DFT results

Q: What does r2SCAN-D4//ωB97X-D3(BJ) give for the gas-phase dissociative ionization e⁻ + MgMeCl → MgMe + Cl⁺ + 2 e⁻ (remark: not checked against measurements)?
A: The thermochemical threshold energy at 0 K is 17.87 eV.